At the r²SCAN+rVV10 level, an unsupported (101̄0) nanosheet of 6 cation layers taken from the wurtzite polymorph of AlN (P6_3mc) (4 adsorbed H₂O per face in a 2×1 cell (31 Å²)) (remark: not checked against measurements) shows an energy relative to bulk wurtzite (P63mc) and isolated H₂O at 0 K of -410.5 meV per cation.
At the r²SCAN on r²SCAN+rVV10 geometries level, an unsupported (101̄0) nanosheet of 6 cation layers taken from the wurtzite polymorph of GaN (P6_3mc) (1 adsorbed H₂O per face in a 2×1 cell (33 Å²)) (remark: not checked against measurements) shows an energy relative to bulk wurtzite (P63mc) and isolated H₂O at 0 K of 106.5 meV per cation.
At the r²SCAN on r²SCAN+rVV10 geometries level, an unsupported (112̄0) nanosheet of 10 cation layers taken from the wurtzite polymorph of ZnO (P6_3mc) (double-sided H₂O adsorption, 1 per side per 29 Å² cell) (remark: not checked against measurements) shows an energy relative to bulk wurtzite (P63mc) and isolated H₂O at 0 K of 82.4 meV per cation.